DFT results

When Co₃Ir (Imm2, no. 44) (-0.8% equibiaxial strain in (001)) is calculated with HSE (remark: doubtful: the cells may be in different spin or electronic states, so their differences needn't come from the stated change), the density of electronic states g(E) within roughly 0.2 eV on either side of the Fermi level is 0.442 states/eV per atom, the spin polarization near the Fermi level is -29.14 % and the highest spin moment of any atom is 2.139 μ_B.
We ran LDA on LiFeI4 (P2/m) and found that its density of electronic states g(E) within roughly 0.2 eV on either side of the Fermi level is 0.945 states/eV per atom, its spin polarization near the Fermi level is -29.25 % and its highest spin moment of any atom is 3.282 μ_B.
When SmRbO₂ (R3̄m, no. 166) ([0001] axis strained uniaxially by -0.75%) is calculated with GGA-PBEsol, the density of electronic states g(E) within roughly 0.2 eV on either side of the Fermi level is 1.600 states/eV per atom, the mean Fermi velocity ⟨vF⟩ is 0.527 10⁵ m/s, the spin polarization near the Fermi level is 100 %, the highest spin moment of any atom is 5.033 μ_B, the elastic strain energy is 0.435 meV per atom and the uniaxial stress (+ tensile, − compressive) is -0.864 GPa.
We ran GGA-PBEsol on Pt₇Co₂ (P3̄1m, no. 162) and found that its density of electronic states g(E) within roughly 0.2 eV on either side of the Fermi level is 1.173 states/eV per atom, its spin polarization near the Fermi level is -36.20 %, its Hill-averaged shear modulus GH is 102.7 GPa, its VRH Young's modulus is 273.4 GPa, its c11 is 428.9 GPa and its c12 is 200.3 GPa.
When Hf₃S₅Te (P3m1, no. 156) ((0001) biaxial strain, ε∥ = +3.6%, ε⊥ = 0) is calculated with rev-vdW-DF2, the density of electronic states g(E) within roughly 0.2 eV on either side of the Fermi level is 0.229 states/eV per atom, the elastic strain energy is 24.00 meV per atom and the mean in-plane stress (negative in compression) is 4.491 GPa.
When AgPd₃Sc₂ (P4mm, no. 99) (-1% equibiaxial strain in (001)) is calculated with r2SCAN+rVV10, the density of electronic states g(E) within roughly 0.2 eV on either side of the Fermi level is 0.569 states/eV per atom.
When MgHg3S2Se2 (R-3m) is calculated with r²SCAN, the density of electronic states g(E) within roughly 0.2 eV on either side of the Fermi level is 0.383 states/eV per atom.
We ran OFR2 on Sc₃C₂ (P3̄m1, no. 164) and found that its density of electronic states g(E) within roughly 0.2 eV on either side of the Fermi level is 0.458 states/eV per atom.
We ran r²SCAN on SnZr₄C₂Sb (P6̄m2, no. 187) (9 GPa) and found that its density of electronic states g(E) within roughly 0.2 eV on either side of the Fermi level is 0.438 states/eV per atom.
When omega-phase Ti (uniaxial strain ∥ [0001]: +1%, transverse dimensions constant) is calculated with WC (remark: doubtful: the average over energy may be far from the value at the Fermi level itself, and can even change the other way), the density of electronic states g(E) within roughly 0.2 eV on either side of the Fermi level is 1.024 states/eV per atom.
When Cd₃N (P6̄m2, no. 187) is calculated with LDA, the density of electronic states g(E) within roughly 0.2 eV on either side of the Fermi level is 0.552 states/eV per atom and the mean Fermi velocity ⟨vF⟩ is 4.737 10⁵ m/s.
When SrAuNiBiSb (P4/nmm) is calculated with LDA, the density of electronic states g(E) within roughly 0.2 eV on either side of the Fermi level is 0.386 states/eV per atom.
When Mg4LaIn3 (P4/mmm) is calculated with GGA-PBEsol, the density of electronic states g(E) within roughly 0.2 eV on either side of the Fermi level is 0.385 states/eV per atom, the Hill-averaged shear modulus GH is 24.32 GPa, the VRH Young's modulus is 62.14 GPa, the c11 is 72.06 GPa, the c12 is 34.92 GPa and the c13 is 32.86 GPa.
When In₃Se (Imm2, no. 44) is calculated with LDA (remark: doubtful: it relaxed to a cell whose proportions differ from the given one's by over 8%), the density of electronic states g(E) within roughly 0.2 eV on either side of the Fermi level is 0.332 states/eV per atom and the mean Fermi velocity ⟨vF⟩ is 8.941 10⁵ m/s.
We ran GGA-PBEsol on Ti5WPt4 (P4/mmm) and found that its density of electronic states g(E) within roughly 0.2 eV on either side of the Fermi level is 1.078 states/eV per atom.
We ran GGA-PBEsol on Mo₂Ru₂Si₃Ge (P4mm, no. 99) (fixed Co₂Mo₂Si₃Ge cell) (remark: doubtful) and found that its density of electronic states g(E) within roughly 0.2 eV on either side of the Fermi level is 0.583 states/eV per atom.
We ran r²SCAN on Cd2SnMg2Se5 (I4mm) and found that its density of electronic states g(E) within roughly 0.2 eV on either side of the Fermi level is 0.087 states/eV per atom.
When AlPt₃CuTi (Amm2, no. 38) (fixed TiCuAg₃Al cell) is calculated with SOGGA, the density of electronic states g(E) within roughly 0.2 eV on either side of the Fermi level is 0.600 states/eV per atom.
We ran optB88-vdW on FeZrSb (P6₃mc, no. 186) and found that its density of electronic states g(E) within roughly 0.2 eV on either side of the Fermi level is 0.727 states/eV per atom, its spin polarization near the Fermi level is -87.62 % and its highest spin moment of any atom is 1.118 μ_B.
We ran r²SCAN on A15 V₃Si (Pm3̄n, no. 223) (applied [110]–[001] shear of +0.75%) and found that its density of electronic states g(E) within roughly 0.2 eV on either side of the Fermi level is 1.435 states/eV per atom, its elastic strain energy is 0.097 meV per atom and its shear stress component is 0.432 GPa.
When GaFe₆Si (P6̄m2, no. 187) is calculated with LDA, the density of electronic states g(E) within roughly 0.2 eV on either side of the Fermi level is 1.243 states/eV per atom, the spin polarization near the Fermi level is -1.02 % and the highest spin moment of any atom is 1.690 μ_B.
When RhAgSi₂ (P2₁/m, no. 11) is calculated with r²SCAN, the density of electronic states g(E) within roughly 0.2 eV on either side of the Fermi level is 0.256 states/eV per atom.
We ran LAK on NiRu₃ (Pmm2, no. 25) (+1.5% equibiaxial strain in (001)) and found that its density of electronic states g(E) within roughly 0.2 eV on either side of the Fermi level is 1.051 states/eV per atom, its mean Fermi velocity ⟨vF⟩ is 3.495 10⁵ m/s, its elastic strain energy is 9.029 meV per atom and its mean in-plane stress (negative in compression) is 7.199 GPa.
When YMn2GeSi (I4mm) is calculated with r²SCAN, the density of electronic states g(E) within roughly 0.2 eV on either side of the Fermi level is 0.570 states/eV per atom, the spin polarization near the Fermi level is -20.33 % and the highest spin moment of any atom is 2.599 μ_B.